Calculated properties

When orthorhombic perovskite BiInO₃ (Pna2₁, #33) is calculated with rev-vdW-DF2, the theoretical minimum direct band gap is 3.164 eV.